Simulation summary

H/Si(110), reaction SnCl4(g) + H* → SnCl3* + HCl(g) (exchange with a surface group; the two bonds swap partners) at a surface Si atom, 1.25 nm² cell / r2SCAN+rVV10 / change in activation energy on including ZPE, with the adsorbed state as the initial state: -0.11 eV / zero-point correction to ETS, with the separated reactants as the zero of energy: -0.10 eV / change in zero-point energy on adsorption, before reaction: 0.01 eV / change in zero-point energy from the separated reactants to the separated products: -0.04 eV
amorphous InGaZnO4, O atom (bonded to 1 In, 1 Ga and 2 Zn; to 1 Ga and 2 Zn without the defect; 3.61 Å from the defect) at interstitial H (charge -1; as a hydroxyl; nearest metals Ga at 2.3 Å, Ga at 2.5 Å, Zn at 2.8 Å, In at 2.9 Å and In at 3.0 Å) / HSE06 on r2SCAN geometries (remark: such values missed their lab check; a learned potential made the glass; it may ionize in a larger cell; metals trap two of the electrons, and in HSE06 such forms are almost never as stable as charge +1; includes a lasting rearrangement of the glass; the sign means little, as η is near 1) / nuclear quadrupole coupling constant C_Q of ¹⁷O: 2.06 MHz
free-standing (100) slab of tetragonal (P42/nmc) ZrO2 with 8 cation layers, indexed on a 3.6 × 3.6 × 5.2 Å cell, with 1 × (O added as a peroxide) on each face per 37 Å² cell / r2SCAN+rVV10 (remark: not checked against measurements; it may have no barrier to the lower form; rough, as the bare film leaves this phase; only metastable) / ΔE_rxn for bare film + O2 → surface peroxide, per O added (negative if exothermic): 0.585 eV
wurtzite GaN [P63mc], interstitial Mo, net spin 2 μB at charge +4 and 3 μB at charge +3, in a metastable form at charge +4 / HISS (remark: an unsure charge correction; such values missed their lab check) / free-to-bound emission linewidth at 0 K (electron capture in charge state +4): 0.49 eV
cubic BeCu [Pm-3m, No. 221] / RPBE / a: 2.7197 Å [experiment: a = 2.7 Å (CsCl type, 298 K)]
Al2O3, Al knock-on, corundum structure, bonded to 6 O, 190-atom cell at 0 K, kicked along [1 -0.1 -0.9 0.02], 42° from pointing at a bonded neighbour, on a line that passes 0.5 Å from the Al atom 2.8 Å ahead, one trajectory after a recoil of 88.7 eV / PBEsol on r2SCAN geometries (remark: not checked against measurements) / excess energy of the relaxed damaged cell over the undamaged cell: 7.32 eV
reaction Rh(C2H4)2(Cp)* + O* → Rh(C2H4)2* + cyclo[CH(O)CHCHCHCH]* on Rh(111) / harmonic transition-state theory on RPBE//rev-vdW-DF2 (remark: the barrier may be too low, as DFT didn't follow the whole path; a lower minimum lies just before the saddle; only an estimate, as no saddle converged) / log₁₀(k1/s⁻¹), forward step, per site with θ = 1 for each adsorbed reactant, T = 200 °C: -1.5 / log₁₀(k1/s⁻¹), forward step, per site with θ = 1 for each adsorbed reactant, T = 300 °C: 1.0 / log₁₀(k1/s⁻¹), forward step, per site with θ = 1 for each adsorbed reactant, T = 400 °C: 2.8
gas-phase reaction SBr2 → SBr + Br / PBE0-D3(BJ) / interatomic distance from sulfur to the bromine atom of the leaving ligand in the reactant: 2.171 Å / total WMBO to the leaving ligand: 0.99 / relaxed force constant of the breaking bond: 239 N/m / q_Bader(leaving ligand) in the reactant: -0.08 e / vertical electronic dissociation energy (unrelaxed fragments): 228 kJ mol⁻¹
amorphous mixed oxide of indium, gallium and zinc in the atomic proportions 3:1:1, O atom (bonded to 2 In and 1 Zn; to 2 In, 1 Ga and 1 Zn without the defect; 2.18 Å from the defect) at an O vacancy holding one H (charge +1; as H on metal; the missing O was bonded to 2 In, 1 Ga and 1 Zn; nearest metals Ga at 1.9 Å, In at 2.4 Å, In at 2.5 Å, Zn at 2.6 Å and In at 3.4 Å) / r2SCAN meta-GGA (remark: such values missed their lab check; a learned potential made the glass) / nuclear quadrupole coupling constant C_Q of ¹⁷O: 4.22 MHz / quadrupolar asymmetry: 0.57
C at the Ir/TaN coincidence phase boundary, (111) plane of Ir against the N-terminated (0001) plane of WC-type TaN, one solute atom per 1.02 nm², matched at 16:13 surface cells, rotated by 13.9°, TaN strained by 2.7% and 2.7% / RPBE (remark: not checked against measurements; an idealized interface, with no sites tried inside the TaN) / impurity segregation energy at the preferred site with respect to an interstitial position in bulk Ir (negative = exothermic): -1.21 eV
amorphous HfO2 with 6.7 OH per nm², reaction Ru(dmbd)(CO)3 → Ru(dmbd)(CO)2* + CO (Ru(dmbd)(CO)3 = tricarbonyl(2,3-dimethylbutadiene)ruthenium), 1.19 nm² cell, gas at 10 Pa / transition-state theory on r2SCAN+rVV10 (remark: this method missed its lab check on sticking probabilities; one patch of a glass that a learned potential made; other bonds change too; the saddle may be that of another motion) / Arrhenius activation energy for reaction from the adsorbed state (250 °C): 1.78 eV / log₁₀ of the Arrhenius prefactor for the surface reaction starting from the adsorbed state, in s⁻¹, at 250 °C: 13.2 / log10 k_fwd (k_fwd in s⁻¹, adsorbed reactant) at 250 °C: -3.9 / decadic logarithm of the reverse reaction rate constant, k in s⁻¹, at 250 °C: 8.6 / base-10 logarithm of the reactive sticking coefficient, 250 °C: -12.8
polar orthorhombic (Pca21) Hf0.5Zr0.5O2 with Sm on 6.25% of the cation sites and compensating vacancies on 1.56% of the O sites, stress-free, one quasi-random Hf15Zr15Sm2O63 cell, uniform polarization reversal through the tetragonal structure / HSE06 on r2SCAN+rVV10 geometries (remark: not checked against measurements; the tetragonal structure is distorted) / polarisation switching barrier: 50.1 meV per formula unit
the first transition state in the aqueous cleavage of the Si-N bond of Si(NHSiH3)2(NH2)-NHSiH3 (a cluster model of silicon nitride) by water (helped by H3PO4), 3 further explicit waters, etchant at 1 mol/L, associative path; at this point: Si-O forms / ωB97M-V/SMD//B3LYP-D4 / Si-N Wiberg bond order (bond to the leaving group): 0.79 / net atomic charge of the silicon centre from intrinsic atomic orbitals: 1.72 e / leaving-nitrogen IAO charge: -1.18 e / Wiberg bond order (WBO) of the forming silicon–oxygen bond: 0.20
α-cristobalite SiO2(101) with 4.9 single silanols per nm², band of the C-C stretch of CH bonded to two C (mixed with the bend of CH bonded to two C; the highest in wavenumber of 4 such; 2 modes per cell) at the reacting site after the step O-H* + SiPh(OMe)3 → O-SiPh(OMe)2* + MeOH, 1.6 nm² cell / GGA-PBEsol (remark: not checked against measurements; the product may have lower forms; rough, from few k-points) / integrated IR absorption intensity per cell, summed over both in-plane polarisations: 3.0 km/mol
Hf2Si [I4/mcm], jump of one host Si atom into a neighboring Si vacancy, 2.59 Å jump with fractional vector 0, 0, -0.5 / PBEsol + a wind-force scattering model (remark: the same calculation in r2SCAN missed its lab check; the scattering model may not suit this case; its sign is often wrong in transition metals) / electron-wind coefficient K = Z*_wind ρ for current along the jump (negative for a push along the electron flow): 340 μΩ cm
In-Zn-O in the amorphous phase (In:Zn at. ratio 1:2), Zn atom (neighbours O at 1.94, 1.94 and 1.99 Å; nearest metal Zn at 2.63 Å; 1.73 Å from the defect) at an O vacancy (charge +1; the missing O was bonded to 3 Zn; nearest metals Zn at 1.7 Å, Zn at 1.8 Å, Zn at 2.1 Å, Zn at 2.9 Å and Zn at 3.2 Å) / HSE06 on r2SCAN geometries (remark: not checked against measurements; a learned potential made the glass; it may ionize in a larger cell; the isotropic part lacks core polarization; this form is never the stable one in HSE06) / a_iso(⁶⁷Zn): 248 MHz / smallest-magnitude principal value of the ⁶⁷Zn hyperfine tensor: 237 MHz / intermediate-magnitude principal value of the ⁶⁷Zn hyperfine tensor: 238 MHz / largest-magnitude principal value of the ⁶⁷Zn hyperfine tensor: 270 MHz